Crystal	Symmetry	System	Functional	Result
AcSCl	F-43m	(111)-plane biaxial strain: +0.5%	PET-OMat-S (machine-learned potential)	minimum optical phonon frequency ω_min at the Γ point (imaginary modes negative) 141.5 1/cm
ordered KSe0.5S0.5	P63mc	(0001) biaxial strain, ε∥ = +4.5%, ε⊥ = 0	r2SCAN meta-GGA	minimum optical phonon frequency ω_min at the Γ point (imaginary modes negative) 36.98 1/cm; direction-averaged optical dielectric constant 3.244; n_avg (long-wavelength limit, mean over directions) 1.801
GaGeP	P3m1	-	r2SCAN meta-GGA	minimum optical phonon frequency ω_min at the Γ point (imaginary modes negative) 66.70 1/cm
Pb3In2O5Se	P4/mmm	-	HSE06 hybrid DFT	minimum optical phonon frequency ω_min at the Γ point (imaginary modes negative) -156.2 1/cm
Cs3TeO4H	P-43m	-	AM05	minimum optical phonon frequency ω_min at the Γ point (imaginary modes negative) 36.91 1/cm; birefringence (ne − no) 0.000
Ga6PSb5	Pmm2	-	PET-OMat-S (machine-learned potential)	minimum optical phonon frequency ω_min at the Γ point (imaginary modes negative) 42.83 1/cm; directionally averaged lattice thermal conductivity κL at 300 K 11.67 W m-1 K-1; mean phonon thermal conductivity κph at 300 K, excluding phonon-isotope scattering 11.83 W m-1 K-1
N3Cl	Cmc21	at 8 GPa	HSE06+D3	minimum optical phonon frequency ω_min at the Γ point (imaginary modes negative) 98.30 1/cm
IrNi2Ge4	R-3m	-	HSE06 hybrid DFT	minimum optical phonon frequency ω_min at the Γ point (imaginary modes negative) 71.06 1/cm
RbCrF6	R-3	(0001)-plane biaxial strain: -2.4%	MACE-MPA-0 (machine-learned potential)	minimum optical phonon frequency ω_min at the Γ point (imaginary modes negative) 10.17 1/cm
MAX-phase Mo2GaC	-	-	HSE06 hybrid DFT	minimum optical phonon frequency ω_min at the Γ point (imaginary modes negative) 81.42 1/cm
ordered ZnS0.25Se0.75	I-42m	+2% [001] uniaxial strain, lateral dimensions fixed	DFT (PBEsol)	minimum optical phonon frequency ω_min at the Γ point (imaginary modes negative) 73.21 1/cm; direction-averaged optical dielectric constant 7.129; n_avg (long-wavelength limit, mean over directions) 2.670
TaMoCN	Imm2	-	DFT (PBEsol)	minimum optical phonon frequency ω_min at the Γ point (imaginary modes negative) 184.6 1/cm